Computed values

Within r²SCAN+SOC, Al8CaLa3 (P3m1, #156) is found to have a calculated energy band gap of 0.00 eV.